DFT results

Compound  Space group  System  Method  Remark  Result
Na₅Hf₂F₁₃  #12  F-site vacancy, on the 8j site with fractional coordinates 0.13, 0.27, 0.93  r2SCAN with HSE06 band edges  further charges may be stable  transition level above valence band (+1/0) 7.35 eV; transition level below conduction band (+1/0) 1.68 eV; transition level above valence band (0/-1) 8.39 eV; transition level below conduction band (0/-1) 0.63 eV
KCaF₃ (potassium calcium trifluoride)  #62  Nd-for-Ca substitution  r2SCAN with HSE06 band edges  4f levels left out  transition level above valence band (+1/0) 8.05 eV; transition level below conduction band (+1/0) 0.91 eV; transition level above valence band (0/-1) 8.51 eV; transition level below conduction band (0/-1) 0.45 eV
HfSiO4  I41/amd  N on O's site next to Y on Hf's site  HSE06 hybrid DFT  the host may rearrange around N_O–Y_Hf(+1)  transition level above valence band (+1/0) 1.52 eV; transition level below conduction band (+1/0) 5.72 eV
SiSeS  #65  P-for-Si substitution  HSE06 hybrid DFT  -  transition level above valence band (+1/0) 1.71 eV; transition level below conduction band (+1/0) 1.33 eV; transition level above valence band (0/-1) 1.89 eV; transition level below conduction band (0/-1) 1.15 eV
AgHg₂GaS₄  #121  Mn-for-Ga substitution  HSE06 hybrid DFT  -  transition level above valence band (+1/0) 0.11 eV; transition level below conduction band (+1/0) 1.08 eV; transition level above valence band (0/-1) 0.35 eV; transition level below conduction band (0/-1) 0.84 eV
m-zirconium oxide  -  complex formed by a Cl-for-O substitution and an Y-for-Zr substitution  r2SCAN meta-GGA  -  transition level above valence band (0/-1) 4.14 eV
4H-carborundum  -  complex formed by a Si-site vacancy and H in an interstitial position  HSE06 hybrid DFT  v_Si–H_i can rearrange into a lower defect  transition level above valence band (0/-1) 1.44 eV; transition level below conduction band (0/-1) 1.70 eV; transition level above valence band (-1/-2) 2.24 eV; transition level below conduction band (-1/-2) 0.90 eV; transition level above valence band (-2/-3) 2.61 eV; transition level below conduction band (-2/-3) 0.53 eV
Ge₂SiO₆  #15  Cl-for-O substitution, at (0.25, 0.05, 0.71), Wyckoff 8f  HSE06 hybrid DFT  -  transition level above valence band (+1/-1) 3.90 eV; transition level below conduction band (+1/-1) 2.00 eV